Computed values

At the r2SCAN+rVV10 level, Sr2AgCuS4 (C2/m) shows a computed electronic band gap of 0.22 eV.